DFT results

crystal	space group	case	theory	remark	result
CN	Pnnm, orthorhombic	-	mBEEF	-	volume per atom 6.2 Å³ per atom
PbGeTe4	I422	+1% biaxial strain in the (001) plane, other dimensions held	HSE06	-	computed bandgap 0.00 eV
CaPd2GeSi	I4mm, tetragonal	-	r2SCAN	-	volume per atom 18.0 Å³ per atom
Ni2GeO6	C2/m, monoclinic	-	TM	doubtful: it includes the strain energy of another functional's geometry	ΔE_f -1.08 eV per atom
Ni2B	P63/mmc	on the lattice of Pt2B	PBEsol	-	min. optical phonon freq. at Γ (imag. as negative) -60.10 cm^-1
Ba2MgS2I2	I4/mmm, tetragonal	-	MGGAC	-	effective mass of electrons 0.52 m0
ordered Hg0.25Mg0.75Te0.5Se0.5	Amm2, orthorhombic	-	r2SCAN	-	effective mass of electrons 0.14 m0
Zr2CoIr3In2	C222	-	r2SCAN	-	largest Ir–ligand distance in the first coordination shell 3.053 Å